formula, space group, system, method, remark, result
Pb₈S₅SeTe₂, No. 10, "neutral Pb antisite on the S site (site 3 of 3), 32-atom supercell, referenced to the pure elements", DFT (LDA), doubtful: it includes the strain energy of another functional's geometry, formation enthalpy 2.87 eV
Y₅CuTe₄ (yttrium copper telluride), No. 87, "(1 1 0) surface, film thickness 6.7 Å", DFT (r2SCAN), -, electron work function 3.45 eV